Simulation summary

Calculations on an In atom (bonded to 5 O; 3.01 Å from the defect) at interstitial H (charge -1; as a hydroxyl; nearest metals Zn at 2.5 Å, In at 2.6 Å, In at 2.6 Å, Zn at 2.9 Å and Ga at 3.0 Å) in In-Ga-Zn oxide (amorphous, 2:2:1 metal atomic ratio) with LAK on r²SCAN geometries (remark: such values missed their lab check, which had only other elements; a learned potential made the glass; metals trap two of the electrons, and in HSE06 such forms are almost never as stable as charge +1; includes a lasting rearrangement of the glass) yield a quadrupole coupling C_Q of ¹¹⁵In of -151 MHz.
Calculations on Hf impurity at the (10-11) symmetric tilt boundary with [1-210] tilt axis in hexagonal close-packed Ru (area per solute atom of 0.66 nm²) with r2SCAN (remark: not checked against measurements) yield a free-surface segregation energy from a substitutional site in bulk Ru (negative if bound) (solute at its most stable site on either fracture surface) of -1.17 eV.
Calculations on the reaction Ti(N(CH3)2)2(NH2)Cl2* → Ti(N(CH3)2)2(NH)Cl2* + H* on N/Ti-terminated TiN(100) with RPBE//rev-vdW-DF2 yield an activation barrier from the adsorbed reactant of 1.25 eV.
Calculations on a Ga atom (bonded to 4 O; 3.48 Å from the defect) at an O vacancy holding one H (charge -1; as H on metal; the missing O was bonded to 2 In and 2 Zn; nearest metals Zn at 1.8 Å, In at 2.1 Å, Zn at 2.1 Å, In at 2.4 Å and Ga at 3.3 Å) in amorphous InGaZnO4 cooled from the melt at 270 K/ps with LAK on r²SCAN geometries (remark: such values missed their lab check; a learned potential made the glass; it may ionize in a larger cell; metals trap two of the electrons, and in HSE06 such forms are almost never as stable as charge +1; the sign means little, as η is near 1) yield a quadrupole coupling C_Q of ⁷¹Ga of -11.6 MHz.
With r2SCAN, we obtain for Si substituting for Mo at the coincidence interface of tetragonal MoSi2(110) with bcc Ta(110) (one antisite atom per 1.06 nm², matched at 3:7 surface cells, rotated by 24.7°, Ta strained by 1.4% and -3.1%) (remark: not checked against measurements; an idealized interface, with no sites tried inside the Ta) a segregation energy from a substitutional site in bulk MoSi2 (negative if bound) (most stable site) of -3.46 eV.
Calculations on the reaction [C6H5N]H* + HfCp(NMe2)3 → [C6H5N]Hf(C5H5)(NMe2)2* + HNMe2 (HfCp(NMe2)3 = (cyclopentadienyl)tris(dimethylamido)hafnium) at a full inhibitor layer of aniline (bound by aniline + OH* → C6H6N* + H2O; 4.2 per nm²), less one molecule per cell, on amorphous HfO2 with 6.7 OH per nm² (1.19 nm² cell) with optB88-vdW//r²SCAN+rVV10 (remark: not checked against measurements; one patch of a glass that a learned potential made; the separated products may be too high) yield a reaction energy (from the separated reactants to the separated products) of -0.09 eV.
Calculations on the gas-phase ligand exchange NbF5 + BCl3 → NbClF4 + BCl2F with PW6B95-D3(BJ)//ωB97X-D3(BJ) (remark: not checked against measurements) yield a reaction enthalpy at 298 K of -35.6 kJ/mol.
With ωB97M-V//r²SCAN+rVV10, we obtain for the ligand transfer F* + BCl3 → Cl* + BFCl2, which hands Cl to a top Al atom (originally bonded to 3 O and 3 F; already with 1 Cl in place of as many F) on fluorinated alpha-Al2O3(0001), 15.3 F/nm² (surface unit cell of 1.37 nm²) (remark: not checked against measurements; a surface atom is also pulled from its site) a reaction energy (from the separated reactants to the adsorbed products, before desorption) of 1.74 eV.
Calculations on a Ga atom (bonded to 4 O; 2.96 Å from the defect) at an O vacancy holding two H (charge 0; as two H on metals; the missing O was bonded to 3 Ga; nearest metals Ga at 2.0 Å, Ga at 2.0 Å, Ga at 2.5 Å, Ga at 3.2 Å and Ga at 3.6 Å) in a-InGaO (In:Ga = 1:5) with HSE06 on r²SCAN geometries (remark: such values missed their lab check; a learned potential made the glass) yield a quadrupole coupling C_Q of ⁷¹Ga of 14.9 MHz.
With a collision-limit estimate on r²SCAN-D4//PBE0-D3(BJ), we obtain for the gas-phase reaction [GaH2(SMe)]2 → 2 GaH2(SMe) (remark: not checked against measurements) a log10 of an upper bound on the high-pressure rate constant in s⁻¹ (200 °C) of 2.7, a log10 of an upper bound on the high-pressure rate constant in s⁻¹ (300 °C) of 5.5 and a log10 of an upper bound on the high-pressure rate constant in s⁻¹ (400 °C) of 7.5.
Calculations on a Ga atom (bonded to 4 O; 3.65 Å from the defect) at interstitial H (charge -1; as H on metal; nearest metals In at 1.8 Å, In at 2.0 Å, Ga at 2.4 Å, In at 2.9 Å and In at 3.5 Å) in a-InGaO (In:Ga = 3:1) with HSE06 on r²SCAN geometries (remark: such values missed their lab check; a learned potential made the glass; usually not the lowest form at this charge; includes a lasting rearrangement of the glass) yield a quadrupole coupling C_Q of ⁷¹Ga of 22.5 MHz.
With HSE06, we obtain for Fe on Si's site in diamond cubic Si (Fd-3m) (in its lowest form at each charge) (remark: the spin is unsure; a charge isn't stable at this strain) a transition level above the valence band top at +2% biaxial strain in the (001) plane in the most favourable orientation (+1/0) of -0.114 eV.